Computed values

compound  symmetry  theory  resistivity times mean free path along worst axis [×10⁻¹⁶ Ω m²]
Ba₃SrAu₃  No. 11  r²SCAN  56.9
NbCoGa₅  No. 123  r²SCAN  27.2
BaAu3In3  Pmmn  r²SCAN  27.8
Pt₂Si₃  No. 194  r²SCAN  20.6